At the r²SCAN level, Hf2 Mo1 (Cmcm) shows a maximum first-shell bond length around molybdenum of 2.989 Å.
According to r²SCAN, C1 Mo1 (Cmcm) (at a pressure of 8 GPa) has a maximum first-shell bond length around molybdenum of 2.141 Å and a ΔV/V of -4.789 %.
According to GGA-PBEsol, β′-MoO3 (under biaxial strain of +1% in the (001) plane) has a maximum first-shell bond length around molybdenum of 2.220 Å and an out-of-plane strain ε⊥ for the (001) orientation of 0.004 %.
According to r²SCAN, orthorhombic MoB (under biaxial strain of +1.2% in the (100) plane) has a maximum first-shell bond length around molybdenum of 2.549 Å and an out-of-plane strain ε⊥ for the (100) orientation of -0.806 %.
At the r²SCAN level, Mo3Cr (Immm) (-1% biaxial strain in the (001) plane) shows a maximum first-shell bond length around molybdenum of 2.692 Å and an out-of-plane strain ε⊥ for the (001) orientation of 0.888 %.
At the r²SCAN level, Mo1 S3 (Imma) (under biaxial strain of -1% in the (001) plane) shows a maximum first-shell bond length around molybdenum of 2.394 Å and an out-of-plane strain ε⊥ for the (001) orientation of 1.377 %.
According to r²SCAN+rVV10, Mg1 Mo1 Se4 (C2/c) (under biaxial strain of -1.5% in the (010) plane) has a maximum first-shell bond length around molybdenum of 2.801 Å and an out-of-plane strain ε⊥ for the (010) orientation of 1.791 %.
According to r²SCAN, HfMoGe (Pnma) (+0.5% biaxial strain in the (010) plane) has a maximum first-shell bond length around molybdenum of 2.752 Å and an out-of-plane strain ε⊥ for the (010) orientation of -0.574 %.
According to r²SCAN, Mo5 Sc1 (C2/m) (under biaxial strain of -0.75% in the (001) plane) has a maximum first-shell bond length around molybdenum of 3.316 Å and an out-of-plane strain ε⊥ for the (001) orientation of 0.581 %.
According to r²SCAN, Mo2 Nb5 V1 (C2) (uniaxially strained by -4.5% along [100]) has a maximum first-shell bond length around molybdenum of 3.323 Å and an average lateral strain of 1.870 %.
According to r²SCAN, Mo2 Si3 Ti1 (Amm2) (uniaxially strained by -0.75% along [010]) has a maximum first-shell bond length around molybdenum of 3.215 Å and an average lateral strain of 0.166 %.
According to r²SCAN, ordered Mo0.25W0.75 (Immm) (under biaxial strain of -1% in the (010) plane) has a maximum first-shell bond length around molybdenum of 2.746 Å and an out-of-plane strain ε⊥ for the (010) orientation of 0.782 %.
At the r²SCAN level, Mo1 Pt2 (Immm) (under biaxial strain of -1.6% in the (100) plane) shows a maximum first-shell bond length around molybdenum of 2.798 Å and an out-of-plane strain ε⊥ for the (100) orientation of 1.390 %.
At the r²SCAN level, Mo3WO12 (Cm) (+2.4% biaxial strain in the (001) plane) shows a maximum first-shell bond length around molybdenum of 1.767 Å and an out-of-plane strain ε⊥ for the (001) orientation of -3.617 %.
At the HSE level, wolframite-type NiMoO4 (P2/c) (-3% biaxial strain in the (001) plane) (remark: not the ground state) shows a maximum first-shell bond length around molybdenum of 2.110 Å and an out-of-plane strain ε⊥ for the (001) orientation of 2.374 %.
According to r²SCAN, Mo1 Nb5 (Cmmm) (uniaxially strained by -3.6% along [010]) has a maximum first-shell bond length around molybdenum of 2.893 Å and an average lateral strain of 1.242 %.
At the r²SCAN level, Mo1 N4 Zn3 (Pmn2_1) (under biaxial strain of -3% in the (001) plane) shows a maximum first-shell bond length around molybdenum of 1.861 Å and an out-of-plane strain ε⊥ for the (001) orientation of 2.336 %.